DFT results

With r2SCAN, we obtain for Cu₅Si (P-62m) a ΔEf of -0.05 eV per atom. Calculations on an Al atom occupying a Bi lattice site (site 2 of 2) in Bi<sub>3</sub>Se<sub>4</sub> (R-3m) (1-in-12 replacement) with vdW-DF3-opt1 (remark: doubtful: it includes the strain energy of another functional's geometry) yield a ΔE_sub of -0.44 eV. With PET-MAD-S 1.6 (machine-learned potential), we obtain for Nb substituting for V in VIr3 (Pm-3m) (1 in 8) a ΔE_sub of -0.54 eV. Calculations on the (010) surface of Sc6As5Se (C2/m) (11.5 Å film) with r²SCAN-L (remark: doubtful: it includes the strain energy of another functional's geometry) yield a surface energy of 1.52 J/m². Calculations on the Li_Zn defect in La₂Rh₄ZnGa₃ (P-4m2) (1 out of 4) with PBEsol yield a ΔE_sub of 0.41 eV. Calculations on Cs4Ga2H8ClF (I4/mmm) with vdW-DF3-opt1 yield a directionally averaged hole effective mass (harmonic mean) of 0.943 m0 and an energy of mixing ΔE_mix (reference states: Cs₂GaH₄F and Cs₂GaH₄Cl, both in space group P4/mmm) of -5.843 meV per atom. Calculations on the ordered Ta₀.₅Nb₀.₅Mo(010) surface (Cmm2) (6.9 Å slab) with PBEsol yield a DOS within ~0.2 eV of EF of 1.005 states/eV per atom. Calculations on Ba₂Ag₃In₆ (P-62m) with PET-OMAD-S (machine-learned potential) yield a VRH shear modulus G of 16.59 GPa, a Young's modulus E in the Hill approximation of 44.32 GPa, a C11 of 71.26 GPa, a C12 of 36.86 GPa, a C13 of 32.79 GPa and a C33 of 59.75 GPa.